Computed values

Task: estimate the LAK result for the (100) surface of HfO2 (P42/nmc) (8.9 Å film).
Answer: electron affinity 1.74 eV
Experiment gives HfO2 (phase not stated) an electron affinity of 2.7 eV.

Task: estimate the PBE+D3 result for the (111) surface of antifluorite Na2S (Fm-3m) (15.1 Å film).
Answer: electron affinity 1.14 eV

Q: What does PBEsol give for the bronze-phase TiO$_2$(110) surface (7.1 Å thin film)?
A: The electron affinity is 4.53 eV.
As measured, TiO2 (phase not stated) has an electron affinity of 4.8 eV (single crystal, (110) face, derived from measured work function minus bulk Fermi level depth, UPS and conductivity).

Task: estimate the PBEsol+D3 result for Al$_{Ge}$ in a sheet of Sb$_2$Ge$_3$O$_9$ (substitution level 1/6).
Answer: electron affinity 5.78 eV